First-principles data

MoN4TiZr2 [Cmmm] / PBEsol / atomic volume 10.7 Å³ per atom
GeSi3 [Cc], under uniaxial strain of -3% in the [100] direction / LDA / N(E) within ~0.2 eV of EF 0.141 states/eV per atom
F6HgMgRb2 [Fm-3m] / r2SCAN (remark: doubtful) / directionally averaged hole effective mass (harmonic mean) 4.168 mₑ
AsAu2BBa [I4mm], at the lattice parameters of BaIr2BAs / PBEsol / N(E) within ~0.2 eV of EF 0.506 states/eV per atom / ħω_p (directional average) 4.129 eV / in-plane Drude plasma frequency 4.377 eV / ωp ∥ c 3.582 eV / mean ρ0 × λ over crystal directions 14.51 10⁻¹⁶ Ω m² / basal-plane ρλ 12.96 10⁻¹⁶ Ω m²